Computed values

crystal; symmetry; case; method; remark; result
Na4AuIBrCl; P2/m; +0.8% uniaxial strain along [001]; GGA-PBEsol; without LO-TO splitting; top optical phonon 195 cm-1
Mg2Zr2Zn; I4/mmm; -; N12; -; energy of formation -0.09 eV/atom